DFT results

- Sc2PtCu2AuAl2 (P-4m2): DFT-r2SCAN principal component of the electric field gradient at the platinum site 1.15 ×10²¹ V/m², Pt-site field-gradient asymmetry parameter 0.00
- orthorhombic Al3Ir2NiHfSc2 (#38): DFT-r2SCAN principal component of the electric field gradient at the hafnium site 13.0 ×10²¹ V/m², Hf-site field-gradient asymmetry parameter 0.84
- rhombohedral Pt3B2 (#167): DFT-r2SCAN principal component of the electric field gradient at the platinum site -15.0 ×10²¹ V/m², Pt-site field-gradient asymmetry parameter 0.09
- cubic InAu4La (#216): DFT-r2SCAN principal component of the electric field gradient at the gold site -21.6 ×10²¹ V/m², Au-site field-gradient asymmetry parameter 0.00, magnitude of CQ(Au) 286 MHz, highest ν_NQR(Au) 143 MHz
- PtAu2Bi4 (Cmmm): r2SCAN+rVV10 principal component of the electric field gradient at the platinum site 6.07 ×10²¹ V/m², Pt-site field-gradient asymmetry parameter 0.72, principal component of the electric field gradient at the gold site 16.2 ×10²¹ V/m², Au-site field-gradient asymmetry parameter 0.88, magnitude of CQ(Au) 214 MHz, highest ν_NQR(Au) 120 MHz
- monoclinic Pd2IrRuLa8 (#10): DFT-r2SCAN principal component of the electric field gradient at the iridium site -21.5 ×10²¹ V/m², Ir-site field-gradient asymmetry parameter 0.84
- monoclinic V3Hg2Br8 (#12): r2SCAN+U+rVV10 principal component of the electric field gradient at the mercury site 3.92 ×10²¹ V/m², Hg-site field-gradient asymmetry parameter 0.31, magnitude of CQ(Hg) 36.6 MHz, highest ν_NQR(Hg) 18.6 MHz
- orthorhombic Al2PtSr (#63): DFT-r2SCAN principal component of the electric field gradient at the platinum site 20.5 ×10²¹ V/m², Pt-site field-gradient asymmetry parameter 0.24
- tetragonal AuNi2Sc5 (#140): DFT-r2SCAN principal component of the electric field gradient at the gold site 6.58 ×10²¹ V/m², Au-site field-gradient asymmetry parameter 0.00
- rhombohedral AuMnTe2 (#166): r2SCAN+rVV10 principal component of the electric field gradient at the gold site -41.0 ×10²¹ V/m², Au-site field-gradient asymmetry parameter 0.00, magnitude of CQ(Au) 543 MHz, highest ν_NQR(Au) 271 MHz
- orthorhombic Zn3IrBa (#74): DFT-r2SCAN principal component of the electric field gradient at the iridium site 5.78 ×10²¹ V/m², Ir-site field-gradient asymmetry parameter 0.86
- monoclinic Ga5Pt2Sr5 (#12): DFT-r2SCAN principal component of the electric field gradient at the platinum site 23.3 ×10²¹ V/m², Pt-site field-gradient asymmetry parameter 0.55
- orthorhombic PuHgCs2Cl6 (#59): r2SCAN+rVV10 principal component of the electric field gradient at the mercury site 4.31 ×10²¹ V/m², Hg-site field-gradient asymmetry parameter 0.79
- triclinic In2Be2HgI6 (#2): r2SCAN+rVV10 principal component of the electric field gradient at the mercury site -13.4 ×10²¹ V/m², Hg-site field-gradient asymmetry parameter 0.63, magnitude of CQ(Hg) 125 MHz, highest ν_NQR(Hg) 66.5 MHz
- tetragonal Pt7ZrSi2 (#139): DFT-r2SCAN principal component of the electric field gradient at the silicon site 0.38 ×10²¹ V/m²
- triclinic HgPSe2S (#2): r2SCAN+rVV10 principal component of the electric field gradient at the mercury site -45.5 ×10²¹ V/m², Hg-site field-gradient asymmetry parameter 0.25, magnitude of CQ(Hg) 426 MHz, highest ν_NQR(Hg) 215 MHz
- GdIr2 (Fd-3m): DFT-r2SCAN principal component of the electric field gradient at the iridium site -22.7 ×10²¹ V/m², Ir-site field-gradient asymmetry parameter 0.00, magnitude of CQ(Ir) 447 MHz, highest ν_NQR(Ir) 224 MHz
- orthorhombic Ga2Ni3La3 (#63): DFT-r2SCAN principal component of the electric field gradient at the gallium site -4.19 ×10²¹ V/m², Ga-site field-gradient asymmetry parameter 0.92, magnitude of CQ(Ga) 17.3 MHz, highest ν_NQR(Ga) 9.81 MHz
- tetragonal MgYCa (#129): DFT-r2SCAN principal component of the electric field gradient at the magnesium site 0.00 ×10²¹ V/m²
- Ni2PtSn6 (P-31m): DFT-r2SCAN principal component of the electric field gradient at the platinum site 1.46 ×10²¹ V/m², Pt-site field-gradient asymmetry parameter 0.00
- tetragonal AuPd6V (#123): DFT-r2SCAN principal component of the electric field gradient at the gold site 3.90 ×10²¹ V/m², Au-site field-gradient asymmetry parameter 0.00
- W5Rh6Pt (Immm): DFT-r2SCAN principal component of the electric field gradient at the platinum site 2.91 ×10²¹ V/m², Pt-site field-gradient asymmetry parameter 0.93
- CaAu2SnS4 (I222): r2SCAN+rVV10 principal component of the electric field gradient at the gold site -49.7 ×10²¹ V/m², Au-site field-gradient asymmetry parameter 0.04
- tetragonal Pt2La2Sr (#127): DFT-r2SCAN principal component of the electric field gradient at the platinum site -8.64 ×10²¹ V/m², Pt-site field-gradient asymmetry parameter 0.89